First-principles data

Ag on Nb's site in ferroelectric LiNbO3 (R3c) was studied in DD-RSH-CAM, where its shortest Ag–O separation, defect charge +1 equals 2.09 Å, its Δr(Ag) from the lattice site, q = +1 equals 0.24 Å, its shortest Ag–O separation, defect charge -2 equals 2.08 Å, its Δr(Ag) from the lattice site, q = -2 equals 0.09 Å, its shortest Ag–O separation, defect charge -3 equals 2.09 Å and its Δr(Ag) from the lattice site, q = -3 equals 0.08 Å.
An Ag atom occupying a La lattice site ($\mathrm{Ag_{La}}$) in cubic La$_2$O$_3$ (No. 206) (at the 24d position, 6 × O at ⟨d⟩ = 2.45 Å) was studied in DFT (r2SCAN) (remark: this charge state isn't settled), where its shortest Ag–O separation, defect charge -2 equals 2.22 Å, its Δr(Ag) from the lattice site, q = -2 equals 0.90 Å, its shortest Ag–O separation, defect charge -4 equals 2.52 Å and its Δr(Ag) from the lattice site, q = -4 equals 1.28 Å.